First-principles data

DFT-HSE06 predicts that a neutral vacancy on the Sb sublattice in orthorhombic AlIn₃As₂Sb₂ (space group Amm2) (supercell of 32 atoms) has a computed width of the largest electronic gap close to EF of 0.225 eV and a computed highest occupied to lowest unoccupied eigenvalue gap of 0.000 eV. DFT-r2SCAN predicts that neutral interstitial Te in orthorhombic ZnCd₃Se₂Te₂ (space group Pmm2) (supercell of 32 atoms) has a computed width of the largest electronic gap close to EF of 0.915 eV and a computed highest occupied to lowest unoccupied eigenvalue gap of 0.915 eV. DFT-HSE06 gives a substitutional Ge impurity at the Al site in monoclinic AlLi₅S₄ (space group P2₁/m) (site fraction 1/4) a computed width of the largest electronic gap close to EF of 2.128 eV, a computed highest occupied to lowest unoccupied eigenvalue gap of 0.813 eV, a net spin magnetization integrated over the cell of 1 Bohr magnetons and a maximum local spin moment of 0.199 Bohr magnetons. In the lab, undoped Cu2O (Pn-3m) shows a band gap of 2.0 eV (0 K). DFT-HSE06 predicts that a substitutional P impurity at the Cu site in cubic cuprous oxide (space group Pn3̄m) (site fraction 1/32) (remark: doubtful) has a computed width of the largest electronic gap close to EF of 0.799 eV and a computed highest occupied to lowest unoccupied eigenvalue gap of 0.799 eV. PBEsol+U predicts that Cu substituting for Ta in Ba2LaTaO6 (space group R-3) (1 in 4) has a computed width of the largest electronic gap close to EF of 2.716 eV and a computed highest occupied to lowest unoccupied eigenvalue gap of 0.059 eV. PBEsol0 predicts that a substitutional P impurity at the Cu site in delafossite CuLaO₂ (site fraction 1/8) has a computed width of the largest electronic gap close to EF of 2.800 eV and a computed highest occupied to lowest unoccupied eigenvalue gap of 2.800 eV. evGW0@r²SCAN predicts that a neutral Te-on-Se antisite in Zn5Se2Te3 (space group Imm2) (30-atom cell) has a computed width of the largest electronic gap close to EF of 2.246 eV and a computed highest occupied to lowest unoccupied eigenvalue gap of 2.246 eV. DFT-HSE06 predicts that P substituting for S (next to 3 Cd and 1 Mn) in Cd4MnS5 (space group I-4) (1 in 15) has a computed width of the largest electronic gap close to EF of 0.934 eV, a computed highest occupied to lowest unoccupied eigenvalue gap of 0.732 eV, a net spin magnetization integrated over the cell of 14 Bohr magnetons and a maximum local spin moment of 4.457 Bohr magnetons. WC gives a neutral O interstitial in KRhTe2 (space group R-3m) (28-atom cell) a computed width of the largest electronic gap close to EF of 0.516 eV and a computed highest occupied to lowest unoccupied eigenvalue gap of 0.516 eV. DD-RSH-CAM predicts that a neutral Mg-on-Zn antisite in Mg2Cd2ZnTe5 (space group Cm) (40-atom cell) has a computed width of the largest electronic gap close to EF of 2.367 eV and a computed highest occupied to lowest unoccupied eigenvalue gap of 2.367 eV. TM gives a substitutional Cl impurity at the F site in monoclinic NiS₆F₂ (space group C2/m) (site fraction 1/8) a computed width of the largest electronic gap close to EF of 1.006 eV and a computed highest occupied to lowest unoccupied eigenvalue gap of 1.006 eV. PBE0 predicts that a neutral vacancy on the Au sublattice in orthorhombic SnAu₂Cs₂S₄ (space group Fddd) (supercell of 36 atoms) (remark: doubtful: the k-mesh, or the interpolation on it, may be too coarse) has a computed width of the largest electronic gap close to EF of 2.733 eV and a computed highest occupied to lowest unoccupied eigenvalue gap of 0.203 eV. RS-DDH gives a neutral Al-on-In antisite in ScIn2AlN4 (space group R-3m) (32-atom cell) a computed width of the largest electronic gap close to EF of 2.692 eV and a computed highest occupied to lowest unoccupied eigenvalue gap of 2.692 eV. HISS predicts that orthorhombic HgNaCsS₂ (space group Cmme) has a computed width of the largest electronic gap close to EF of 3.930 eV and a computed highest occupied to lowest unoccupied eigenvalue gap of 3.930 eV. DFT-HSE06 predicts that Se substituting for N (site 2 of 2) in AuAgC4N4 (space group P2/c) (1 in 16) (remark: doubtful) has a computed width of the largest electronic gap close to EF of 1.286 eV. HISS predicts that Cl substituting for I (site 1 of 2) in a sheet of ZrI2 (1 in 24) (remark: doubtful: the step to a band edge, which was taken from another method's bands, may not hold here) has a computed width of the largest electronic gap close to EF of 0.824 eV and a computed highest occupied to lowest unoccupied eigenvalue gap of 0.824 eV. DFT-HSE06 gives a neutral Se-on-Ag antisite in AgZnGaSe3 (space group Cm) (36-atom cell) a computed width of the largest electronic gap close to EF of 0.459 eV and a computed highest occupied to lowest unoccupied eigenvalue gap of 0.000 eV. DFT-HSE06 predicts that Ni substituting for Rh in RhBiS (space group P213) (25% Ni) has a computed width of the largest electronic gap close to EF of 0.310 eV and a computed highest occupied to lowest unoccupied eigenvalue gap of 0.000 eV. vdW-DF3-opt2 predicts that LaP2 (space group Cc) has a computed width of the largest electronic gap close to EF of 0.539 eV and a computed highest occupied to lowest unoccupied eigenvalue gap of 0.539 eV. DFT-HSE06 predicts that N substituting for O in Sr2OBr2 (space group Ibam) (1 in 6) (remark: doubtful) has a computed width of the largest electronic gap close to EF of 2.284 eV. Measurements on undoped GeO2 (rutile, P42/mnm) find a band gap of 4.6 eV. DFT-r2SCAN gives Pt substituting for Ge in alpha-PbO2-type GeO2 (space group Pbcn) (1 in 16) a computed width of the largest electronic gap close to EF of 2.262 eV and a computed highest occupied to lowest unoccupied eigenvalue gap of 2.262 eV. HISS gives a substitutional Ba impurity at the Y site in YAP (yttrium orthoaluminate) (site fraction 1/8) a computed width of the largest electronic gap close to EF of 6.725 eV, a computed highest occupied to lowest unoccupied eigenvalue gap of 0.361 eV, a net spin magnetization integrated over the cell of 1 Bohr magnetons and a maximum local spin moment of 0.340 Bohr magnetons. Experiment gives undoped NiMoO4 (C2/m) a band gap of 2.2 eV. DD-RSH-CAM gives a substitutional Cd impurity at the Ni site (site 1 of 2) in α-nickel molybdate (space group C2/m) (site fraction 1/4) a computed width of the largest electronic gap close to EF of 5.053 eV, a computed highest occupied to lowest unoccupied eigenvalue gap of 5.053 eV, a net spin magnetization integrated over the cell of 6 Bohr magnetons and a maximum local spin moment of 1.838 Bohr magnetons. DFT-r2SCAN predicts that monoclinic Ba₂SiSe₅ (space group Cm) has a computed width of the largest electronic gap close to EF of 1.292 eV and a computed highest occupied to lowest unoccupied eigenvalue gap of 1.292 eV.